DFT results

zinc beryllium sulfide Zn3BeS4 in I-42m, no. 121, (001) slab, half a plane of Zn termination above 2 S by r²SCAN -> calculated gap at face 3.37 eV
Sr2VO4Cl(100) in Pbcm, no. 57, Cl termination above Sr by r²SCAN -> calculated gap at face 4.02 eV